First-principles data

Formula & Space group & System & Method & Remark & Result \\
\hline
the gas-phase reaction Ir(acac)(chd) → Ir(chd) + acac & - & acac: acetylacetonato, chd: 1,3-cyclohexadiene & a collision-limit estimate on ωB97M(2)//PBE0-D3(BJ) & not checked against measurements & log10 of an upper bound on the high-pressure rate constant in s⁻¹ (200 °C) -35.5; log10 of an upper bound on the high-pressure rate constant in s⁻¹ (300 °C) -25.5; log10 of an upper bound on the high-pressure rate constant in s⁻¹ (400 °C) -18.5 \\
one Rh atom on free-standing monolayer 1H-MoS2 with Nb in place of one Mo & - & where it lands, in a periodic sheet of 81 atoms & r2SCAN+rVV10 & - & highest filled level relative to the vacuum (on the atom's side) -5.55 eV; lowest empty level relative to the vacuum (on the atom's side) -4.88 eV \\
an O vacancy in amorphous In-Zn oxide (In:Zn = 1:3) & - & - & DD-PBE0 & a learned potential made the glass; not checked against measurements & standard deviation over samples of the long-range migration barrier from the deepest site (charge +2) 0.23 eV \\
CsCl-type nickel monoaluminide & - & Cr_Ni & DFT (r2SCAN) & not checked against measurements & isotropic principal value of the elastic dipole (positive if it expands the crystal) 6.1 eV \\
Sr3Zr2O7 in the Ruddlesden-Popper structure & - & (001) film at +2% biaxial strain, space group Cmc21, the ideal Ruddlesden-Popper cell's axes a ≤ b & r2SCAN+rVV10 & not checked against measurements; the cell is polar, so this may be a frozen ferroelectric's response & ionic polarization from formal charges 7.7 μC/cm² \\
hydroxylated wz-ZnO(0001) (5.6 μ-OH nm⁻²) & - & surface O atom (bonded to H and Zn, and to C of the adsorbate; donating an H bond to O; 0.6 Å above the adsorbate-free surface's top heavy atom) beside intact adsorbed acetic acid, adsorbed at an areal density of 0.92/nm² & r2SCAN ΔSCF on r2SCAN+rVV10 geometries & the slab has an unscreened polarization field; the slab's own field lowers the top's lines by roughly 0.2 eV against the substrate's; at best metastable, as a reacted form is lower; a bond of the surface opens & core-level O 1s binding energy (from the vacuum level of the adsorbate-free surface, calibrated to one measured line) 535.08 eV; core-level O 1s binding-energy shift (relative to the substrate's own line) 1.80 eV; initial-state part of the O 1s shift (relative to the substrate's own line) 0.64 eV \\
single gas-phase pair of neutral Nb and Tc atoms & - & lowest-energy electronic solution found, classical scattering integral over the repulsive part of the pair potential, energy as E_CM & scalar-relativistic CCSD(T) & not checked against measurements; less sure, as one determinant describes the pair poorly & momentum-transfer cross section (at 100 eV) 4.33 Å²; momentum-transfer cross section (at 300 eV) 2.96 Å²; momentum-transfer cross section (at 1000 eV) 1.74 Å²; momentum-transfer cross section (at 3000 eV) 0.917 Å² \\
model SiOCH: methylated a-SiO2, 2.8 Si-CH3 nm⁻², 1.4 OH nm⁻² & - & GeH4 adsorbed, supercell area of 1.45 nm² & transition-state theory on ωB97M-V//r2SCAN+rVV10 & not checked against measurements; one patch of a glass that a learned potential made; the slab may have a lower form & Arrhenius activation energy of molecular desorption (250 °C) 0.22 eV; log10 of the rate constant of molecular desorption in s⁻¹ (150 °C) 11.2; log10 of the rate constant of molecular desorption in s⁻¹ (250 °C) 11.7; log10 of the rate constant of molecular desorption in s⁻¹ (350 °C) 12.0; log10 of the rate constant of molecular desorption in s⁻¹ (450 °C) 12.2 \\
the reaction Ru(PhEt)(chd)* → Ru(chd)* + PhEt* on Ru(0001) precovered with 5.0 O per nm² & - & 1.59 nm² cell, PhEt: ethylbenzene, chd: 1,3-cyclohexadiene & optB88-vdW//rev-vdW-DF2 & the same calculation in rev-vdW-DF2 missed its lab check on clean surfaces' barriers; the clean surface's value is doubtful; DFT didn't follow the whole path; the saddle is mainly another motion than the bond's breaking & energy of the transition state less that on the clean surface, both relative to the gas -0.19 eV \\
InGaZnO4 in a low-density amorphous state at 5.24 g/cm³ & - & O atom (bonded to 2 In and 1 Zn; 2.69 Å from the defect) at interstitial H (charge -1; as a hydroxyl; nearest metals Zn at 2.4 Å, In at 2.7 Å, Zn at 2.8 Å, In at 2.9 Å and In at 2.9 Å) & LAK on r2SCAN geometries & such values missed their lab check; a learned potential made the glass; it may ionize in a larger cell; metals trap two of the electrons, and in HSE06 such forms are almost never as stable as charge +1 & quadrupole coupling C_Q of ¹⁷O 3.29 MHz \\
bare WC(0001), ending in W & - & HfCl4 adsorbed, lateral cell area 0.88 nm², under 10 Pa of gas & transition-state theory on r2SCAN+rVV10 & not checked against measurements; a lower, reacted state exists; the adsorbed molecule has a nearly broken bond & log10 of the equilibrium fractional coverage by the intact molecule, ignoring reactions (250 °C) 0.0 \\
gas-phase Al(OH)⁺ production via e⁻ + Al(OH)2 → Al(OH)⁺ + OH + 2e⁻ & - & - & ωB97M-V//ωB97X-D3(BJ) & not checked against measurements & thermochemical threshold energy at 0 K 12.23 eV \\
gas-phase reaction In(OiPr)3 + H2O → In(OH)(OiPr)2 + iPrOH & - & - & PBE0-D3(BJ) & not checked against measurements; the saddle lies below the separated products; the reactants first form a complex; the barrier from the reactants' complex may be much higher & activation enthalpy at 298 K (one step, from separated reactants) -54.0 kJ/mol; activation entropy at 298 K and 1 bar (one step, from separated reactants) -148 J/(mol K) \\
rhodium aluminide (RhAl) & Pm-3m & N_i migration, p(N2) = 1 bar, dilute-solution approximation, compound formation neglected & r2SCAN + harmonic transition-state theory & not checked against measurements & log10 of the permeability in atoms/(m s) (100 °C) -24.3; log10 of the permeability in atoms/(m s) (400 °C) -5.4; log10 of the permeability in atoms/(m s) (800 °C) 3.4 \\
β-Si3N4 & P63/m & B on Si's site next to O on N's site, charge 0, on the N site with 3 Si at 1.73 Å, atom: O with 2 Si at 1.65 Å, part of the defect & r2SCAN ΔSCF & such values missed their lab check & core-level O 1s binding-energy shift (relative to O on N's site at charge +1) -2.38 eV; initial-state part of the O 1s shift (relative to O on N's site at charge +1) -2.66 eV; final-state (screening) part of the O 1s shift (relative to O on N's site at charge +1) 0.28 eV \\
Rh(111): BHOC(CH3)(CHC(CH3)(O))* -> BOC(CH3)(CHC(CH3)(O))* + H* & - & - & r2SCAN+rVV10//rev-vdW-DF2 & not checked against measurements; the slab's lower magnetic state isn't used & reaction energy (each species adsorbed separately) -0.29 eV \\
polar orthorhombic (Pca21) Hf0.5Zr0.5O2 with Ga on 6.25% of the cation sites and compensating vacancies on 1.56% of the O sites & - & stress-free, one quasi-random Hf15Zr15Ga2O63 cell, uniform polarization reversal with the polar and spacer layers swapping roles & HSE06 on r2SCAN+rVV10 geometries & - & calculated band gap (at the transition state) 5.31 eV \\
aluminum nitride (AlN) & P6_3mc & B4 structure, fully relaxed (pure) shear in the (11-22)[11-2-3] system & RPBE & the same calculation in r2SCAN missed its lab check & ideal shear strength (first peak of the true stress) 13.1 GPa \\
reaction AlH(CH3)2I* + TiI3* → Ti(CH3)I3* + AlH(CH3)I* on the Al-terminated Al3Ti(110) surface & - & - & optB88-vdW//rev-vdW-DF2 & this method puts whole depositions too far uphill; a bond is so stretched that an adsorbate may be little more than its pieces & reaction energy (each species adsorbed separately) -0.10 eV \\
bare tungsten(110) & - & tricarbonyl(trimethylenemethane)ruthenium adsorbed on a full inhibitor layer of butanal (bound by butanal → C4H7O* + ½ H2; 4.0 per nm²), supercell area of 1.48 nm² & transition-state theory on optB88-vdW//r2SCAN+rVV10 & not checked against measurements; with estimated vibrations & log10 of the rate constant of molecular desorption in s⁻¹ (150 °C) 12.4 \\
an isolated pair of neutral Co and Cu atoms & - & lowest electronic state found, the interaction energy over the bare nuclei's repulsion & scalar-relativistic r2SCAN & not checked against measurements & screening function (0.6 Å apart) 0.0336; screening function (0.7 Å apart) 0.0223; screening function (0.8 Å apart) 0.0154 \\
disilicon dinitride oxide (Si2N2O) & Cmc2_1 & (V_O–V_Si) defect complex, charge -1, spin 1/2, about C1 symmetry, nucleus: Si with 3 N at 1.63 to 1.78 Å and 1 O at 1.67 Å, 4.45 Å from the atom with the most spin & hybrid DFT (HSE06) & - & net spin on the atom (in its Voronoi cell) 0.005 electrons; net s spin on the atom (in its PAW sphere) 0.001 electrons; net p spin on the atom (in its PAW sphere) 0.002 electrons; net d spin on the atom (in its PAW sphere) 0.002 electrons \\
hydroxylated α-Al2O3(0001), with 15.3 bridging OH per nm² & - & surface Al atom (bonded to 5 O; 1.3 Å below the adsorbate-free surface's top heavy atom) beside the adsorbed product of the step OH* + MeSO3H → O3SMe* + H2O, coverage 0.73 per nm² & r2SCAN ΔSCF on r2SCAN+rVV10 geometries & its lab check passed, but had no case like this; its calibration, in a metal, may not carry over; the product may have lower forms & core-level Al 2p3/2 binding energy (from the vacuum level of the adsorbate-free surface, calibrated to one measured line) 78.05 eV \\
wurtzite gallium(III) nitride & P6_3mc & Ge_N, charge +1, spin 1, about C3v symmetry, nucleus: Ga with 4 N at 1.92 to 1.96 Å, 4.98 Å from the atom with the most spin, mean of 6 alike & hybrid DFT (HSE06) & the isotropic part lacks core polarization & isotropic ⁶⁹Ga hyperfine coupling a 8.44 MHz; axial ⁶⁹Ga hyperfine coupling b (A∥ = a + 2b) 2.08 MHz \\
splitting of a free NbH2 molecule into neutral NbH and H fragments & - & - & ωB97M-V//ωB97X-D3(BJ) & not checked against measurements & bond dissociation energy at 0 K 2.75 eV \\
a-InGaZnO (In:Ga:Zn = 4:2:3) & - & Zn atom (bonded to 4 O; 2.92 Å from the defect) at an O vacancy holding one H (charge -1; as H on metal; the missing O was bonded to 3 In and 1 Zn; nearest metals In at 1.9 Å, In at 2.2 Å, In at 2.2 Å, In at 2.4 Å and Zn at 2.9 Å) & LAK on r2SCAN geometries & such values missed their lab check; a learned potential made the glass; it may ionize in a larger cell; metals trap two of the electrons, and in HSE06 such forms are almost never as stable as charge +1 & quadrupole coupling C_Q of ⁶⁷Zn 18.0 MHz \\
cubic yttrium(III) oxide & Ia-3 & N_i & r2SCAN with HSE06 band edges & a lower state may be missing; the guest may have taken a host atom's site; a further charge may be stable & lowest stable charge -3 e \\
bare Mo(110) & - & reaction MoO2Cl2 → MoO2Cl* + Cl* at a full inhibitor layer of ethanethiol (bound by EtSH → C2H5S* + ½ H2; 5.9 per nm²), less one molecule per cell,, 1.54 nm² cell, gas at 10 Pa & transition-state theory on r2SCAN+rVV10 & not checked against measurements; from a constrained structure, not a true saddle; the rate leaves out the wait in a deeper state, so may be far too fast; the top may be a constrained point on the way into the layer; with estimated vibrations & log10 of the reverse rate constant in s⁻¹ (400 °C) -5.5; log10 of the reaction probability per collision (400 °C) 0.0 \\
the aqueous equilibrium [Ga(H2O)6]³⁺ + C2H7NO ⇌ [Ga(C2H7NO)(H2O)4]³⁺ + 2 H2O & - & ligand, in any protonation state: ethanolamine & ωB97M-V/SMD//B3LYP-D4 with 12 explicit outer waters & this method missed its lab check; the method's mean absolute error on like measurements is 1.8 log units & log10 of the binding constant at 25 °C 7.5; standard Gibbs energy of reaction at 25 °C -43.1 kJ/mol \\
amorphous TiO2 with 4.1 OH per nm² & - & tetrakis(dimethylamido)hafnium adsorbed on a full inhibitor layer of butanethiol (bound by BuSH + OH* → C4H9S* + H2O; 2.7 per nm²), less one molecule per cell,, 1.46 nm² cell & r2SCAN+rVV10 & not checked against measurements; one patch of a glass that a learned potential made & molecular adsorption energy (negative if bound) -1.93 eV \\
single gas-phase pair of neutral Al and Hf atoms & - & interaction energy as a fraction of the bare internuclear repulsion, lowest state identified & scalar-relativistic r2SCAN & not checked against measurements & screening function (0.6 Å apart) 0.0326; screening function (0.7 Å apart) 0.0222; screening function (0.8 Å apart) 0.0158 \\
wurtzite BeO & P63mc & Mo on Be's site & G0W0 from r2SCAN + r2SCAN relaxation energies & less sure for a partly filled d or f shell; an unsure finite-size correction; the carriers may be the host's own; a charge may not be stable; the host's gap may be too narrow; not converged with the cell's size; not checked against measurements & transition level above valence band (+4/+3) 1.13 eV \\